DFT results

Compound, Space group, Functional, Mean atomic volume [A^3/atom]
Ba4SiSn8TlZn6, I-42m, r2SCAN, 26.6